[DFT-PBEsol] Ba2ZrTiN4 (P4mm): volume = 16.7 Å³/atom
[PET-MAD-S 1.6 (machine-learned potential)] stannite-type copper zinc germanium selenide, -3.6% strain along [100], no Poisson relaxation: lowest optical phonon at the zone centre (negative if imaginary) = 57.98 cm⁻¹